Computed values

Q: What does HSE06 on r2SCAN geometries give for Ge-substituted beta-Ga2O3 (C2/m, Ga-site fraction 2.5%, dopant concentration 9.5×10²⁰ cm⁻³) (neutral dopant in a periodic supercell, site coordinated by 4 O, undoped r2SCAN lattice parameters, Cs site symmetry, without SOC) (remark: not checked against measurements; another form is close in energy, and other methods may prefer it)?
A: The doped-to-undoped band velocity ratio at the Fermi surface, corrected for supercell band folding is 1.02, the unfolded-band spectral weight at kF is 97 %, the relative Ge weight in the band's Fermi-surface states is 3.1 % and the projected weight of the undoped band on the atom to be replaced, at the Fermi surface is 1.2 %.

Q: What does r2SCAN give for arsenic-doped 4H-SiC (P6_3mc) with [As_C] = 7.6×10²⁰ cm⁻³ (1.56% of that sublattice) (periodically repeated neutral dopants, h site coordinated by 4 Si, r2SCAN lattice constants of the pristine host, site symmetry 3m, no SOC) (remark: not checked against measurements; another form is close in energy, and other methods may prefer it)?
A: The doped-to-undoped band velocity ratio at the Fermi surface, corrected for supercell band folding is 1, the unfolded-band spectral weight at kF is 97 %, the relative As weight in the band's Fermi-surface states is 1.9 % and the projected weight of the undoped band on the atom to be replaced, at the Fermi surface is 0.3 %.